First-principles data

rhombohedral Li2NbVF6 (R3, rhombohedral) (applied [0001]–[11-20] shear of +2.25%) was studied in GGA-PBEsol (remark: doubtful), where its average nearest-neighbor distance ⟨d_NN⟩ equals 1.979 Å, its d_min(Li–first shell) equals 1.932 Å and its maximum first-shell bond length around lithium equals 2.131 Å.